Calculations on NpPt6B2 (P6/mmm) with r²SCAN yield a plasma frequency of 4.49 eV, a root-mean-square Fermi velocity of 6.05 ×10⁵ m/s, a ρ_0λ product of 15.6 ×10⁻¹⁶ Ω m², a minimum unscreened plasma frequency of 4.28 eV, an ω_p,max of 4.59 eV and a resistivity scaling figure of merit ρλ for the best axis of 14.9 ×10⁻¹⁶ Ω m².

Calculations on Pt3CuBe2 (P4/mmm) with r²SCAN yield a plasma frequency of 6.40 eV, a root-mean-square Fermi velocity of 8.66 ×10⁵ m/s, a ρ_0λ product of 11.5 ×10⁻¹⁶ Ω m², a minimum unscreened plasma frequency of 6.38 eV, an ω_p,max of 6.41 eV and a resistivity scaling figure of merit ρλ for the best axis of 10.5 ×10⁻¹⁶ Ω m².

With r²SCAN, we obtain for La3Pd4Al4 (Immm) a plasma frequency of 3.50 eV, a root-mean-square Fermi velocity of 4.73 ×10⁵ m/s, a ρ_0λ product of 20.0 ×10⁻¹⁶ Ω m², a minimum unscreened plasma frequency of 3.24 eV, an ω_p,max of 3.93 eV and a resistivity scaling figure of merit ρλ for the best axis of 16.4 ×10⁻¹⁶ Ω m².

Calculations on ZrMnNaS₃ (Cmcm, #63) with r²SCAN yield a plasma frequency of 2.10 eV, a root-mean-square Fermi velocity of 3.82 ×10⁵ m/s, a ρ_0λ product of 45.1 ×10⁻¹⁶ Ω m², a minimum unscreened plasma frequency of 0.61 eV, an ω_p,max of 2.91 eV and a resistivity scaling figure of merit ρλ for the best axis of 24.2 ×10⁻¹⁶ Ω m².